Simulation summary

tetragonal Rb2CoF4 [I4/mmm] by r2SCAN+U shifted to the HSE06 gap -> static index of refraction (electronic only) 1.49, high-frequency dielectric constant 2.21, index of refraction at 589 nm 1.50, zero-frequency electronic birefringence Δn(0) 0.002, Δn at 589 nm 0.002, Abbe's number 83
triclinic CaLa3Y3 [P-1] by DFT (r2SCAN) -> elastic tensor component C11 52.3 GPa, elastic tensor component C12 16.0 GPa, elastic tensor component C13 17.5 GPa, elastic tensor component C22 47.0 GPa, elastic tensor component C23 17.6 GPa, elastic tensor component C33 50.5 GPa
triclinic CuNi2Ge4O12 [P-1] by r2SCAN+U -> V/N 11.3 Å^3/atom
orthorhombic CuInZrTe3 [Cmcm] by r2SCAN+rVV10 -> V/N 26.9 Å^3/atom
orthorhombic RbCdCrF6 [Imma] by hybrid DFT (HSE06) -> calculated band-gap energy 5.10 eV
monoclinic Ca3AgBi3 [C2/m] by r2SCAN+rVV10 -> number of electrons in occupied 4d states per Ag atom 9.9, centre of gravity of the occupied Ag 4d states with respect to the Fermi energy -5.18 eV, number of electrons in occupied 6s states per Bi atom 1.8, centre of gravity of the occupied Bi 6s states with respect to the Fermi energy -11.00 eV, number of electrons in occupied 6p states per Bi atom 4.4, centre of gravity of the occupied Bi 6p states with respect to the Fermi energy -2.38 eV
tetragonal ordered LaMg0.5Zn1.5Ag2 [P-4m2] by DFT (r2SCAN) -> bulk elastic modulus 69 GPa
triclinic C17H17ClN2O [P-1] by r2SCAN+rVV10 -> average Bader volume per C atom 9.8 Å³, average Bader volume per H atom 6.5 Å³, average Bader volume per O atom 17.6 Å³, average Bader volume per N atom 12.3 Å³, average Bader volume per Cl atom 31.4 Å³
orthorhombic BaCaMnS3 [Cmcm] by r2SCAN+rVV10 shifted to the HSE06 gap -> n (E ∥ a, λ = 589 nm) 2.35, refractive index n_b at 589 nm 2.28, n (E ∥ c, λ = 589 nm) 2.33
Y2ScPt9 [P4/mmm] by DFT (r2SCAN) -> ⟨q_Bader⟩(Y) 1.80 e, ⟨q_Bader⟩(Sc) 1.72 e, ⟨q_Bader⟩(Pt) -0.59 e
monoclinic Cs4Np3Si4O17 [C2/m] by r2SCAN+U -> number of electrons in occupied 5p states per Cs atom 5.9, VBM-referenced center of mass of the occupied Cs 5p partial DOS -7.55 eV, number of electrons in occupied 6d states per Np atom 1.5, VBM-referenced center of mass of the occupied Np 6d partial DOS -4.18 eV, number of electrons in occupied 5f states per Np atom 3.6, VBM-referenced center of mass of the occupied Np 5f partial DOS -1.59 eV
tetragonal BaNi5InP2 [P4/mmm] by DFT (r2SCAN) -> 400–700 nm absorption cross section per volume of a sphere in water in the small-particle limit 29 μm²/μm³, 700–1350 nm absorption cross section per volume of a sphere in water in the small-particle limit 7.7 μm²/μm³